Computed values

r2SCAN+rVV10 gives the point defect Hf_Co in B20 CoSi in P213 (12.5% Hf) a calculated HOMO-LUMO gap of 0.000 eV. HSE predicts that Ag substituting for Nb in wolframite-type ScNbO4 in P2/c (1 in 4) has a ΔE_sub of 13.77 eV. r²SCAN gives the (1 0 0) facet of Cs4TeHI in I4mm (11.3 Å film) a CBM depth below vacuum of 0.82 eV. PBEsol+DMFT gives theta-MnN in I4/mmm a largest persistent d-electron local moment in the paramagnet of 3.710 μB and a highest instantaneous on-site magnetic moment of the d electrons of 3.887 μB. HSE predicts that the point defect Ta_V in Mg3VO4 in Cmmm (1 in 4) has a calculated max. energy gap near EF of 0.975 eV, a calculated HOMO-LUMO gap of 0.975 eV, a total magnetization of the cell of 0.000 μB and a maximum local spin moment of 2.361 μB. r²SCAN gives the (001) surface of Zr2NiGe2 in C2/m (8.5 Å film) an E_surf of 1.79 J/m². r²SCAN predicts that the (10-10) surface of TaMoAs2 in P-3m1 (11.5 Å film) has an electron work function of 4.63 eV. GGA-PBEsol predicts that a neutral Ti-on-Cu antisite in Ti2MnIr2CuGa2 in P-4m2 (32-atom cell, from the pure elements) has a formation energy E_f of 0.20 eV. GGA-PBEsol gives a (100) film of Ti3PdAl2 (about 10 Å thick ({110} on the underlying tetragonal axes), with Ga for the outermost Al) a DOS near EF (about ±0.2 eV) of 1.004 states/eV per atom, a DOS spin polarization near EF of -3.44 % and a maximum local spin moment of 0.708 μB. HSE predicts that BaPt2Al2 in P4/nmm (remark: doubtful: it includes the strain energy of another functional's geometry) has an E_f of -0.98 eV per atom. r²SCAN predicts that the (1 0 0) facet of NiAuSn6 in C2/m (9.4 Å film) has a calculated E_gap of 0.00 eV. LDA predicts that the (0 1 0) facet of LiAuP2 in C2/m (11.3 Å film) has an electron work function of 4.90 eV. GGA-PBEsol gives SnGeSi4 in P3m1 a DOS near EF (about ±0.4 eV) of 0.104 states/eV per atom. GGA-PBEsol gives Fr2RbLuF6 in Fm-3m a G_VRH of 12.69 GPa, a Young's modulus (Voigt–Reuss–Hill average) of 33.58 GPa, an elastic stiffness coefficient c11 of 67.67 GPa, an elastic stiffness coefficient c12 of 13.74 GPa and an elastic stiffness coefficient c44 of 7.24 GPa. rVV10 predicts that VSnSSe3 in Pm has an E_f of -0.47 eV per atom. mBEEF gives the (11-20) facet of ordered In0.25Ga0.75P0.75Sb0.25 in P3m1 (4.0 Å film) a valence band maximum below the vacuum level of 5.86 eV.